Compound & Space group & Functional & Volume per atom [A^3/atom] \\
\hline
InMg$_4$ & I4/m & r2SCAN meta-GGA & 22 \\